First-principles data

Q: What does HSE06 on r2SCAN geometries give for an O atom (bonded to 1 In, 1 Ga and 1 Zn; 2.99 Å from the defect) at interstitial H (charge -1; as a hydroxyl; nearest metals Zn at 2.5 Å, Zn at 2.6 Å, Zn at 2.6 Å, In at 2.9 Å and In at 2.9 Å) in a-In–Ga–Zn–O with cation ratio In:Ga:Zn = 5:1:3 (remark: such values missed their lab check; a learned potential made the glass; metals trap two of the electrons, and in HSE06 such forms are almost never as stable as charge +1; includes a lasting rearrangement of the glass)?
A: The nuclear quadrupole coupling constant C_Q of ¹⁷O is 4.86 MHz.

Q: What does HSE06 on r2SCAN geometries give for an O atom (bonded to 1 In and 2 Ga at 1.88 to 2.18 Å) in low-density a-InGaZnO4 model with ρ = 5.53 g·cm⁻³ (pristine, quenched model 6) (remark: such values missed their lab check; a learned potential made the glass)?
A: The nuclear quadrupole coupling constant C_Q of ¹⁷O is 4.11 MHz.

Q: What does LAK on r2SCAN geometries give for an O atom (bonded to 1 In and 3 Zn; 2.46 Å from the defect) at an O vacancy holding two H (charge 0; as two H on metals; the missing O was bonded to 3 In and 1 Zn; nearest metals In at 2.1 Å, Zn at 2.1 Å, In at 2.2 Å, In at 2.6 Å and Zn at 2.9 Å) in amorphous In-Zn oxide (In:Zn = 1:3) (remark: such values missed their lab check; a learned potential made the glass)?
A: The nuclear quadrupole coupling constant C_Q of ¹⁷O is 1.65 MHz.

Q: What does DFT-r2SCAN give for an O atom (bonded to 2 In and 2 Zn; 3.81 Å from the defect) at interstitial H (charge -1; as a hydroxyl; nearest metals Ga at 2.3 Å, In at 2.4 Å, Zn at 2.7 Å, In at 2.7 Å and Zn at 2.8 Å) in amorphous In-Ga-Zn oxide (In:Ga:Zn = 2:1:2) (remark: such values missed their lab check; a learned potential made the glass; it may ionize in a larger cell; metals trap two of the electrons, and in HSE06 such forms are almost never as stable as charge +1)?
A: The nuclear quadrupole coupling constant C_Q of ¹⁷O is 3.14 MHz and the EFG tensor asymmetry is 0.58.

Task: estimate the LAK on r2SCAN geometries result for an O atom (bonded to 2 Ga and 1 Zn; 3.07 Å from the defect) at interstitial H (charge -1; as H on metal; nearest metals Zn at 1.7 Å, In at 2.1 Å, Zn at 2.3 Å, Ga at 2.6 Å and In at 3.2 Å) in amorphous In-Ga-Zn oxide (In:Ga:Zn = 1:1:2) (remark: such values missed their lab check; a learned potential made the glass; usually not the lowest form at this charge).
Answer: nuclear quadrupole coupling constant C_Q of ¹⁷O 5.62 MHz

Task: estimate the DFT-r2SCAN result for an O atom (bonded to 1 In and 2 Ga; 3.26 Å from the defect) at an O vacancy (charge 0; the missing O was bonded to 1 In and 2 Ga; nearest metals In at 1.5 Å, Ga at 1.8 Å, Ga at 2.5 Å, Ga at 3.4 Å and Ga at 3.7 Å) in a-InGaO (In:Ga = 1:5) (remark: such values missed their lab check; a learned potential made the glass).
Answer: nuclear quadrupole coupling constant C_Q of ¹⁷O 5.28 MHz and EFG tensor asymmetry 0.28

Q: What does r2SCAN with semicore states give for an O atom (bonded to 1 In and 2 Ga at 1.84 to 2.14 Å) in a-In–Ga–Zn–O with cation ratio In:Ga:Zn = 2:3:1 (pristine, quenched model 1) (remark: such values missed their lab check; a learned potential made the glass)?
A: The nuclear quadrupole coupling constant C_Q of ¹⁷O is 5.94 MHz.

Q: What does DFT-r2SCAN give for an O atom (bonded to 4 In; 3.68 Å from the defect) at an O vacancy (charge 0; the missing O was bonded to 3 In; nearest metals In at 1.8 Å, In at 2.2 Å, In at 2.3 Å, In at 2.8 Å and Ga at 3.8 Å) in amorphous In-Ga oxide (In:Ga = 3:1) (remark: such values missed their lab check; a learned potential made the glass)?
A: The nuclear quadrupole coupling constant C_Q of ¹⁷O is 3.08 MHz and the EFG tensor asymmetry is 0.62.

Task: estimate the DFT-r2SCAN result for an O atom (bonded to 1 In, 1 Ga and 1 Zn; 2.84 Å from the defect) at an O vacancy (charge +2; the missing O was bonded to 1 In and 3 Zn; nearest metals Zn at 2.2 Å, In at 2.3 Å, Zn at 2.5 Å, Zn at 2.5 Å and Zn at 3.4 Å) in amorphous In-Ga-Zn oxide (In:Ga:Zn = 3:1:2) (remark: such values missed their lab check; a learned potential made the glass).
Answer: nuclear quadrupole coupling constant C_Q of ¹⁷O 4.75 MHz and EFG tensor asymmetry 0.39

Q: What does HSE06 on r2SCAN geometries give for an O atom (bonded to 1 In, 2 Ga and 1 Zn at 1.86 to 2.42 Å) in a-In–Ga–Zn–O with cation ratio In:Ga:Zn = 4:2:3 (pristine, quenched model 3) (remark: such values missed their lab check; a learned potential made the glass)?
A: The nuclear quadrupole coupling constant C_Q of ¹⁷O is -1.57 MHz.

Task: estimate the LAK on r2SCAN geometries result for an O atom (bonded to 3 In; 3.95 Å from the defect) (the higher in coupling of 2 such) at interstitial H (charge +1; as a hydroxyl; nearest metals In at 2.6 Å, In at 2.6 Å, In at 2.7 Å, In at 3.1 Å and In at 3.3 Å) in In2O3 in the amorphous state (remark: such values missed their lab check; a learned potential made the glass).
Answer: nuclear quadrupole coupling constant C_Q of ¹⁷O 4.73 MHz

Q: What does DFT-r2SCAN give for an O atom (bonded to 3 In and 1 Zn; 3.23 Å from the defect) at an O vacancy holding one H (charge +1; as H on metal; the missing O was bonded to 1 In and 2 Ga; nearest metals In at 1.9 Å, Ga at 2.4 Å, Ga at 2.7 Å, Zn at 3.2 Å and Zn at 3.3 Å) in a-In–Ga–Zn–O with cation ratio In:Ga:Zn = 2:1:1 (remark: such values missed their lab check; a learned potential made the glass)?
A: The nuclear quadrupole coupling constant C_Q of ¹⁷O is 1.42 MHz and the EFG tensor asymmetry is 0.80.